First-principles data

tetragonal TaPd$_2$Au (I4/mmm), on the lattice of TaPd2Cu by GGA-PBEsol -> B$_0$ 343 GPa
trigonal Ag$_2$Cu$_7$ (P$\bar{3}$1m) by r²SCAN -> B$_0$ 143 GPa
orthorhombic Na$_2$SnCl$_4$ (Cmmm) by PET-OMat-S (machine-learned potential) -> B$_0$ 15 GPa
rhombohedral Pt$_2$Cu$_2$Zn (R$\bar{3}$m) by GGA-PBEsol -> B$_0$ 199 GPa